When Ag4Br3Cl [Amm2] is calculated with LDA, the m_h* (harmonic average over directions) is 0.423 mₑ.